Computed values

| formula | space group | method | result |
|---|---|---|---|
| Ba2CaUO6 | Fm-3m | r2SCAN meta-GGA | mass density 6.54 g/cm3; formation energy with respect to competing phases 27 meV atom⁻¹; E_coh 6.23 eV/atom |
| 12R-BaCrO3 | R-3m | r2SCAN meta-GGA | mass density 6.19 g/cm3; E_coh 5.45 eV/atom; DOS(E_F) 0.31 per eV per atom |